LDA on r2SCAN+rVV10 geometries gives a vacuum-separated Hf0.5Zr0.5O2 (010) slab containing 6 cation planes and constructed from the non-centrosymmetric orthorhombic structure (space group Pca2_1) (c-axis polarization, alternating hafnium and zirconium planes, HF uptake of 1 per 27 Å² per side) (remark: not checked against measurements; the bare film is only metastable) an energy change from the bare film (per HF taken up, negative if favorable) of -2.558 eV.
HSE06 on r2SCAN+rVV10 geometries gives a free-standing (100) film of 6 cation layers cut from antipolar orthorhombic (Pbca) HfO2 (indexed on a 10.0 × 5.2 × 5.0 Å cell, with 1 H2O taken up on each face per 26 Å² cell) (remark: the same calculation in r2SCAN+rVV10 missed its lab check; the bare film is only metastable) an energy change from the bare film (per H2O taken up, negative if favorable) of -1.826 eV.
HSE06 on r2SCAN+rVV10 geometries predicts that a free-standing (010) film of 6 cation layers cut from polar orthorhombic (Pca21) ZrO2 (polar axis c, with 2 H2O taken up on each face per 27 Å² cell) (remark: the same calculation in r2SCAN+rVV10 missed its lab check; the bare film is only metastable) has an energy change from the bare film (per H2O taken up, negative if favorable) of -1.507 eV.